Calculated properties

We ran r2SCAN, without spin-orbit coupling, over all directions on the barium magnesium oxide BaMgO2 (space group #152) and found that its effective mass of electrons is 0.47 m0. We ran r2SCAN+rVV10 on the (20-1) surface of Sr3Zn2Bi4 (space group C2/m) and found that its surface energy γ is 0.53 J m-2.